Calculated properties

Calculations on a single Cl2 molecule on a free-standing h-BN monolayer with a pore formed by removing one six-membered ring and passivating each of the 6 edge atoms with one H with rev-vdW-DF2 on r2SCAN+rVV10 geometries (remark: r2SCAN+rVV10 missed its lab check on the few such cases measured; bonds of the sheet break open; the molecule pulls one of the sheet's atoms from its place; HCl comes free of the sheet; one such state, which may not be the lowest) yield an energy relative to the free gas (dissociated) of -2.46 eV.